Calculated properties

At the r²SCAN+rVV10 level, barium hexafluorostannate (01-12) (R-3)/zirconia(110) (Fm-3m) shows a separation work of 1.56 J/m^2, a shortest nearest-neighbor distance across the interface of 1.95 Å and an interface dipole potential of 0.891 eV.
According to r²SCAN+rVV10 with HSE06 band edges, Fd-3m MgAl2O4(111) on Fd-3m ZnGa2O4(111), fit 3 has a valence band offset ΔE_v (positive if lower in ZnGa2O4) of -0.358 eV and a conduction band offset ΔE_c (positive if lower in ZnGa2O4) of 2.49 eV.
According to DD-RSH-CAM with spin-orbit coupling, NiSrTeO6 in P312 has a theoretical lowest direct band-to-band transition energy minus band gap in DD-RSH-CAM of 0.13 eV.
At the DFT-r2SCAN level, CuCo3Si8 in P4/mmm shows a net magnetic moment μ of 0.00 μB/atom.